Computed values

1. 4H-SiC, defect pair of a nitrogen-on-carbon substitution and hydrogen in an interstitial position, 4H, q = 0, C site (4 × Si at 1.89 Å): r2SCAN (remark: such values missed their lab check) initial-state C 1s core-level binding-energy shift relative to the perfect crystal, averaged over 2 atoms 2.5 Å from the defect center -0.03 eV, initial-state C 1s core-level binding-energy shift relative to the perfect crystal, averaged over 2 atoms 2.6 Å from the defect center -0.18 eV, initial-state C 1s core-level binding-energy shift relative to the perfect crystal, averaged over 2 atoms 3.2 Å from the defect center 0.17 eV, initial-state C 1s core-level binding energy shift relative to the pristine crystal for an atom 3.4 Å from the defect center -0.01 eV, initial-state C 1s core-level binding energy shift relative to the pristine crystal for an atom 3.8 Å from the defect center 0.10 eV
2. V_O + 2 H near the a-Al<sub>2</sub>O<sub>3</sub>/a-InGa<sub>3</sub>Zn<sub>2</sub>O<sub>8</sub> interface, 5.2 Å into the a-Al<sub>2</sub>O<sub>3</sub> from interface 1: r2SCAN (remark: one site in one model; a lower structure may be missing; the passivant doesn't stay bonded at the defect; not checked against measurements) defect passivation energy, H<sub>2</sub> molecule reference, mid-gap Fermi level of amorphous InGa<sub>3</sub>Zn<sub>2</sub>O<sub>8</sub> (negative = energy released) -2.43 eV
3. rock-salt MgO, antimony-on-magnesium substitution: G₀W₀@r²SCAN + r²SCAN relaxation energies (remark: a charge may not be stable; the host's gap may be too narrow; not converged with the cell's size; not checked against measurements) ε(0/+1) − E<sub>v</sub> 6.87 eV, ε(−1/0) − E<sub>v</sub> 6.84 eV
4. neutral complex [Sn(OH)<sub>2</sub>(H<sub>2</sub>O)] in water, distorted trigonal pyramidal, singlet: B3LYP-D4/C-PCM with no outer waters Sn–OH distance 2.082 Å, Sn–OH2 bond length 2.437 Å
5. gas-phase dissociative ionization e⁻ + GeH2(py) → GeH2 + pyridine⁺ + 2 e⁻, py: pyridine: B2GP-PLYP-D3(BJ)//ωB97X-D3(BJ) (remark: not checked against measurements) thermodynamic threshold energy at 0 K 10.25 eV
6. a free-standing (101) film of 6 cation layers cut from rutile (P42/mnm) TiO2, 2×1 cell, with 5 HF taken up on each face per 50 Å² cell: r²SCAN+rVV10 (remark: the same calculation in HSE06 missed its lab check; some molecules are loosely bound and turn easily; sensitive to the arrangement of H; the k-mesh can miss a band edge) ionisation potential from the bulk valence band maximum averaged over the two faces 7.61 eV
7. Si–C bond cleavage by aqueous HF<sub>2</sub>⁻ in the low-k organosilicate cluster model SiF<sub>3</sub>-CH<sub>3</sub>, 1 further explicit water, etchant at 1 mol/L, associative path: r²SCAN-D4/SMD//B3LYP-D4 (remark: this method missed its lab check; the change with temperature is unreliable; B3LYP-D4 and ωB97M-V disagree, so the saddle may be misplaced; with so few waters the separated reactants lie too high, so the etchant seems too reactive) log10 of the per-bond transition state theory rate in s⁻¹ at 80 °C in 1 M etchant -4.6
8. amorphous 2:2:1 indium-gallium-zinc oxide, O atom (bonded to 2 Ga and 1 Zn; 2.37 Å from the defect) at interstitial H (charge +1; as a hydroxyl; nearest metals Ga at 2.5 Å, In at 2.7 Å, Ga at 2.8 Å, Zn at 2.8 Å and In at 2.9 Å): r2SCAN (remark: not checked against measurements; a learned potential made the glass; without the cell's charged background, about 0.2 eV higher per unit of positive charge; with the core hole its sign may differ) initial-state O 1s core-level binding energy shift relative to the O average in the defect-free film -0.04 eV, initial-state O 1s core-level shift (CLS) from the same atom's binding energy in the pristine structure 0.24 eV
9. cubic SrTiO3 (Pm-3m), C on Ti's site: DD-RSH-CAM (remark: a further charge may be stable) lowest stable charge state 0.00 e
10. polar orthorhombic (Pca21) ZrO2 with Al on 6.25% of the cation sites and compensating vacancies on 1.56% of the O sites, (111) film at 0% biaxial strain, one quasi-random Zr30Al2O63 cell: r²SCAN+rVV10 (remark: not checked against measurements) average clamped static dielectric constant 29.2, static dielectric constant perpendicular to the film plane at constant strain 30.7, direction-averaged optical permittivity 4.94, low-frequency dielectric constant along [100], the long axis, at constant strain 20.9, static dielectric tensor component ε<sub>22</sub> at constant strain 28.2, ε<sub>33</sub>^S (static, polar axis c) 38.7
11. thermal ALD of Ni2Si on Ni-terminated δ-Ni2Si(100) (axes b < a < c) from NiCp2, then Si3H8, doses: 10 Pa for 2 s then 100 Pa for 10 s, with 5 s purges: a mean-field microkinetic model on r²SCAN+rVV10//rev-vdW-DF2 (worse than guessing on published processes) (remark: this model missed its lab check; the model has no sink for the precursor's carbon, so any that stays limits growth; saturation is unsure, as dense layers rebuild the surface; no growth of Ni2Si, with solid C favoured; that may be false, as this functional puts deposition too far uphill; not yet steady) net growth per cycle (GPC) of Ni at 400 °C 0.00 atoms/nm², net growth per cycle (GPC) of Si at 400 °C 0.00 atoms/nm²
12. Ga<sub>2</sub>O<sub>3</sub> in the amorphous phase, Ga atom (bonded to 4 O at 1.78 to 1.95 Å), undefected host, quenched structure no. 2: r2SCAN (remark: such values missed their lab check; a learned potential made the glass) ⁷¹Ga NMR quadrupolar coupling parameter C_Q 24.4 MHz, quadrupolar asymmetry parameter η<sub>Q</sub> 0.38
13. neutral F atom interacting with a neutral La atom in vacuum, vs. E<sub>cm</sub>, classical scattering on the repulsive part of V(r), lowest state found: scalar-relativistic LDA (remark: not checked against measurements; the basis may hold a barely bound electron too tightly) diffusion cross-section Q⁽¹⁾ at E = 3000 eV 0.462 Å²
14. one Ni atom on free-standing monolayer 1H-MoSe2 with one Se vacancy in the upper face: rev-vdW-DF2 on r²SCAN+rVV10 geometries (remark: not checked against measurements) out-of-plane diffusion barrier across the sheet from the top side, from the landing site 2.64 eV, E<sub>b</sub>(bottom→top) through the sheet, referenced to the landing site 1.15 eV
15. H transfer to the surface (SiH<sub>3</sub>N(CH<sub>3</sub>)<sub>2</sub>* → SiH<sub>2</sub>N(CH<sub>3</sub>)<sub>2</sub>* + H*) on the Si-terminated (112) slab of tetragonal MoSi<sub>2</sub> with a preadsorbed O layer of 12.1 atoms nm⁻², surface cell area 1.24 nm²: optB88-vdW//rev-vdW-DF2 (remark: the same calculation in rev-vdW-DF2 missed its lab check on clean surfaces' barriers; the surface itself rearranges; the layer has a lower arrangement that the search missed; may include a further rebuilding of the surface) forward activation barrier from the adsorbed reactant 1.41 eV
16. AlCu (No. 12), site-exchange disorder, long-range order parameter S = 0.00, with 1 fully ordered and 0 fully disordered: PBEsol (remark: the lattice partly rebuilt itself on relaxing; a cell changed shape, which a film might not allow; not fully relaxed) DOS at E<sub>F</sub> 0.27 states/(eV atom), energy per atom relative to the perfect crystal 0.129 eV per atom
17. wurtzite GaN, gallium–nitrogen divacancy, spin magnetic moments of 2 and 1 μB in charge states +2 and +1, respectively: HISS (remark: this method missed its lab check) ε(+1/+2) − E<sub>v</sub> 1.23 eV, E<sub>c</sub> − ε(+1/+2) 2.82 eV
18. gaseous In(Me)3, from the crystal with space group R3: rev-vdW-DF2 magnitude of the molecular dipole 0.01 D, average indium–carbon bond length 2.184 Å
19. sinoite (Si<sub>2</sub>N<sub>2</sub>O), oxygen–silicon divacancy, charge 0, spin 1, about C1 symmetry, nucleus: Si with 1 O at 1.62 Å and 3 N at 1.70 to 1.74 Å, 3.4 Å from the atom with the most spin: DD-PBE0 on HSE06 geometries (remark: the ground state is unsure) N↑ − N↓ in the atom's Voronoi cell 0.004 electrons
20. gas-phase protolysis Ir(C2H4)2Cp + N2H4 → Ir(NH2NH)(C2H4)2 + CpH: r²SCAN-D4//ωB97X-D3(BJ) (remark: the same calculation in ωB97M-V missed its lab check on activation energies; the saddle lies below the separated products) 298 K activation enthalpy for the singlet channel measured from the separated-reactant asymptote 101.4 kJ mol⁻¹
21. Σ97 (5 5 12)[1-10] symmetric tilt grain boundary in bcc W: r2SCAN largest interstitial void radius, measured to the nearest nucleus 2.16 Å
22. ordered Hf<sub>0.5</sub>Zr<sub>0.5</sub>O<sub>2</sub> (No. 2), bromine-on-oxygen substitution, ordered alloy, Wyckoff 2i, site environment 1 Hf + 2 Zr + 1 O, d<sub>avg</sub> = 2.20 Å, all Δμ = 0 vs. the pure elements: r²SCAN with HSE06 band edges (remark: not converged with the cell's size; not checked against measurements) ΔH<sub>f</sub> (E<sub>F</sub> = E<sub>VBM</sub> + E<sub>g</sub>/2) 5.55 eV, defect charge state q (E<sub>F</sub> at midgap) 1 e
23. polar orthorhombic HfO<sub>2</sub> (space group 29) with cation-site Ca at 3.12% and compensating O vacancies on 1.56% of the O sublattice, Hf<sub>31</sub>CaO<sub>63</sub> SQS (one configuration), (001) film, in-plane strain +3% biaxial, single domain, long axis labelled 1, polarization axis labelled 3 with its sense taken from the fluorite parent: r²SCAN+rVV10 (remark: not checked against measurements) e33 -2.54 C/m², e31 -4.20 C/m², e32 -2.37 C/m², e15 -0.80 C/m², e24 0.22 C/m²
24. MoN (No. 62), molybdenum vacancy hopping, self-diffusion, lattice constants in the order a > c > b: optB86b-vdW on r²SCAN geometries (remark: not checked against measurements; the perfect host can distort, which makes this less sure; a lower path may be missing; activation energies built on it missed their lab check) 3D migration barrier 2.91 eV
25. gas-phase reaction Hf(SiMe3)4 → Hf(SiMe3)3 + SiMe3: r²SCAN-D4//PBE0-D3(BJ) (remark: not checked against measurements) bond dissociation enthalpy at 298 K 240.7 kJ mol⁻¹
26. amorphous Ga-Zn oxide (Ga:Zn = 1:2), Zn atom (neighbours O at 1.91, 1.97, 2.06, 2.10 and 2.47 Å; nearest metal Zn at 2.91 Å; 3.53 Å from the defect) at interstitial H (charge 0; as H on metal; nearest metals Zn at 1.9 Å, Zn at 1.9 Å, Zn at 2.8 Å, Ga at 2.9 Å and Ga at 3.4 Å): HSE06 on r²SCAN geometries (remark: a learned potential made the glass; the structure isn't a minimum in HSE06; the isotropic part lacks core polarization; this form is never the stable one in HSE06) isotropic part of the ⁶⁷Zn hyperfine interaction -3.0 MHz, smallest-magnitude principal component of the zinc-67 hyperfine interaction -1.9 MHz, zinc-67 principal hyperfine parameter A of intermediate magnitude -3.3 MHz, largest-magnitude ⁶⁷Zn A-tensor principal component -3.7 MHz
27. F-covered amorphous HfO<sub>2</sub> (6.7 F atoms/nm²), reaction HfI3* + F* + HI(g) → HfI4* + HF(g) at a top Hf atom (originally bonded to 5 F and 1 O), 1.19 nm² surface cell: HSE06-D3(BJ)//r²SCAN+rVV10 (remark: not checked against measurements; a state may be metastable; one patch of a glass that a learned potential made; the surface is metastable, as it has a lower form) reaction energy of the ligand's uptake -0.08 eV
28. Pd<sub>2</sub>BaP<sub>4</sub> (No. 139), at the r2SCAN equilibrium geometry: LAK + Boltzmann transport with a constant mean free path (remark: the same calculation in r2SCAN missed its lab check) 1/(e·abs(mean R<sub>H</sub>)) at 295 K 0.353 ×10²² cm⁻³, Hall-effect mobility at 295 K per nm of carrier mean free path 5.25 cm²/Vs
29. the reaction SiH2N(CH3)2* → N(CH3)2* + SiH2* on Si/Ti-terminated C54-TiSi2(131) (axes a < b < c): r²SCAN+rVV10//rev-vdW-DF2 (remark: not checked against measurements) reaction energy at infinite separation of the adsorbed species 0.09 eV
30. gas-phase dissociative ionization e⁻ + Rh(hfac)(CO)2 → Rh(hfac)(CO) + CO⁺ + 2 e⁻, hfac: hexafluoroacetylacetonato: B2GP-PLYP-D3(BJ)//ωB97X-D3(BJ) (remark: not checked against measurements) thermodynamic threshold energy at 0 K 16.48 eV
31. ZrTe (P-6m2), r2SCAN structure: r²SCAN + SOC (remark: its Fermi surface is small, so slight doping could change this greatly) average Fermi velocity 3.28 ×10⁵ m/s
32. reaction CH<sub>3</sub>OH* + Cl* → CH<sub>3</sub>O* + HCl* on the Mo(321) surface: rev-vdW-DF2 (remark: not checked against measurements) reaction energy at infinite separation of the adsorbed species 1.05 eV